DFT results

Cu (space group Fm-3m), free-standing 1.07 nm thick (100) film, 6 atomic layers, with 7.8 Cl atoms/nm² adsorbed in an ordered layer on the top face | DFT (r2SCAN) (remark: not checked against measurements) | E<sub>ads</sub> per Cl atom (vs. ½ Cl<sub>2</sub>, negative = exothermic, ZPE excluded): -2.23 eV